Calculated properties

Within r²SCAN+rVV10, monoclinic GaTl2NaI4 (P2/m) is found to have a 5p-projected electron count per I site in the occupied bands of 5.3 and a centre of gravity of the occupied I 5p states with respect to the top of the valence band of -2.33 eV. orthorhombic Ga4PtBa (Cmcm) was studied in r²SCAN, where its unscreened Drude plasma frequency ħω_p equals 4.51 eV, its lowest principal unscreened plasma frequency equals 3.35 eV, its lowest bulk plasmon energy equals 12.48 eV, its −Re(ε)/Im(ε) at a wavelength of 633 nm equals 0.72, its solar-weighted absorptance of an optically thick sample equals 30 % and its light transmittance τv of a 10 nm layer equals 24 %. Within r²SCAN, orthorhombic Zn2Ag5Sc (Amm2) is found to have an average volume per atom of 17.1 Å3/atom. Within r²SCAN+U+rVV10, hexagonal Cr2K3Cl9 (P63/m) is found to have a magnetization M of 0.00 μB per atom. monoclinic LiCuSO5H (P21/m) was studied in r²SCAN+U, where its saturation magnetisation μ_0M_s equals 0.12 T. Within r²SCAN, tetragonal Pt5NiSb (P4/mmm) is found to have a magnetization M of 0.00 μB per atom. Within r²SCAN+rVV10, monoclinic TiCoSe4 (P2/m) is found to have a volume-normalized absorption cross section of a small nanosphere in water (400–700 nm) of 14 μm²/μm³ and a volume-normalized absorption cross section of a small nanosphere in water (700–1350 nm) of 5.3 μm²/μm³. tetragonal Ga2Rh5Fe (I4/mmm) was studied in r²SCAN, where its unscreened Drude plasma frequency ħω_p equals 4.04 eV, its −Re(ε)/Im(ε) at a wavelength of 633 nm equals 0.21, its solar-weighted absorptance of an optically thick sample equals 33 %, its light transmittance τv of a 10 nm layer equals 14 %, its bandwidth of hyperbolic dispersion equals 0.00 eV and its mean imaginary dielectric constant ε₂ due to interband transitions at wavelengths of 800 to 2500 nm equals 58. Within r²SCAN, monoclinic NaH3Se2O6 (Pc) is found to have a calculated smallest valence-to-conduction band separation at the same k-point of 4.34 eV. Experimentally, NaH3Se2O6 (P21/c) has an optical gap of 4.9 eV (single crystal, 298 K, approximate value, optical absorption edge). Within r²SCAN, Mn2S3 (C2/m) is found to have a plasma energy of 2.32 eV, a √⟨v_F²⟩ of 3.87 ×10⁵ m/s, a ρ0λ product of 38.2 ×10⁻¹⁶ Ω m², a smallest principal plasma frequency of 1.84 eV, a plasma frequency along the direction where it is highest of 2.64 eV and a ρλ product along the best axis of 30.5 ×10⁻¹⁶ Ω m². Within r²SCAN, monoclinic BeZn2Cl6 (C2/c) is found to have a r2SCAN gap without SOC of 5.18 eV. monoclinic Y3Te2S2 (C2/m) was studied in r²SCAN+rVV10, where its maximum ρλ over the transport axes equals 53.8 ×10⁻¹⁶ Ω m². tetragonal AlNaSe2 (I4/mcm) was studied in r²SCAN, where its compression modulus equals 32 GPa. Within r²SCAN, tetragonal SnNi2Nb2 (P42/mnm) is found to have a maximum ρλ over the transport axes of 30.1 ×10⁻¹⁶ Ω m² and a transport spin polarization of 7 %. Within r²SCAN, Ni5GaAl4 (P4/mmm) is found to have an electric field gradient Vzz at Ga of -1.22 ×10²¹ V/m², an EFG asymmetry parameter η at the Ga site of 0.00, a Ga NQCC (absolute value) of 5.04 MHz and a highest Ga NQR frequency of 2.52 MHz. Within r²SCAN, orthorhombic InCu2La2 (Pbam) is found to have a shortest Cu–Cu distance of 2.48 Å, a NN Cu–In separation of 3.03 Å and a NN La–Cu separation of 3.04 Å. Within r²SCAN, orthorhombic IrCo (Pmmn) is found to have a magnetization M of 0.00 μB per atom. Within r²SCAN, CaMg3Rh (P21/m) is found to have a 4d-projected electron count per Rh site in the occupied bands of 9.1 and a mean energy of the filled rhodium 4d states measured from the Fermi level of -1.94 eV. monoclinic Y2Br3 (C2/m) was studied in r²SCAN + SOC, where its valence-band spin-splitting energy equals 0.00 meV, its k-linear spin-splitting coefficient of the valence band equals 0.00 eV Å, its CB spin splitting equals 0.00 meV and its conduction-band spin-splitting coefficient α equals 0.00 eV Å. monoclinic SnAu5Ag (C2/c) was studied in r²SCAN, where its plasma energy equals 5.31 eV, its √⟨v_F²⟩ equals 9.08 ×10⁵ m/s, its ρ0λ product equals 16.8 ×10⁻¹⁶ Ω m², its smallest principal plasma frequency equals 4.97 eV, its plasma frequency along the direction where it is highest equals 5.63 eV and its ρλ product along the best axis equals 15.5 ×10⁻¹⁶ Ω m². tetragonal SnPd9Ge2 (P4/mmm) was studied in r²SCAN, where its average volume per atom equals 15.2 Å3/atom. orthorhombic Pd5Sb (Cmmm) was studied in r²SCAN, where its average volume per atom equals 15.7 Å3/atom. Within r²SCAN, orthorhombic Rh3Ba2 (Cmce) is found to have an unscreened Drude plasma frequency ħω_p of 2.95 eV, a lowest principal unscreened plasma frequency of 0.96 eV, a lowest bulk plasmon energy of 9.35 eV, a solar-weighted absorptance of an optically thick sample of 43 %, a light transmittance τv of a 10 nm layer of 29 % and a bandwidth of hyperbolic dispersion of 0.00 eV. trigonal SnYKBr6 (P-31c) was studied in r²SCAN+rVV10, where its 4p-projected electron count per Br site in the occupied bands equals 5.4 and its centre of gravity of the occupied Br 4p states with respect to the top of the valence band equals -2.06 eV.